Calculated properties

Calculations on interstitial H near the Si₃N₄/Al₀.₂₅Ga₀.₇₅N interfaces on both polar faces (5.4 Å into the amorphous Si3N4 from interface 2, the N face, (000-1), of Al0.25Ga0.75N against Si3N4, bonded to 1 N at charge +1, bonded to 1 Si at charge -1) with TASK (remark: one site in one model; one charge is only metastable; includes a wider rearrangement of the stack; not converged with the cell's size; the same calculation in HSE06 missed its lab check) yield a transition level above valence band of Al0.25Ga0.75N (+1/0) of 4.18 eV. Calculations on an N DB (backed by 2 Ga + 1 Al) near the Al₂O₃/Al₀.₂₅Ga₀.₇₅N(0001) interface (1.3 Å into the Al0.25Ga0.75N from interface 2, the N face, (000-1), of Al0.25Ga0.75N against Al2O3) with HSE06 hybrid DFT (remark: one site in one model; this method failed its lab check on Si and SiC) yield a transition level above valence band of Al0.25Ga0.75N (0/-1) of 1.56 eV.